Calculated properties

B3LYP gives Li₂In₂GeSe₆ (#9) (geometry from r2SCAN plus rVV10 nonlocal correlation) a calculated band gap of 2.5 eV. When it is measured, the band gap is 2.3 eV. B3LYP predicts that 8H hexagonal perovskite LiBa₄Ta₃O₁₂ has a calculated band gap of 5.0 eV.